crystal & space group & functional & result \\
\hline
MnFeNi2 & Pmmm & GGA-PBEsol & average DOS within approximately ±0.4 eV of the Fermi level 0.919 states/eV per atom; highest spin magnetic moment among all atomic sites 2.793 μB \\
InNa3O2 & Pmmm & GGA-PBE & average DOS within approximately ±0.4 eV of the Fermi level 0.248 states/eV per atom \\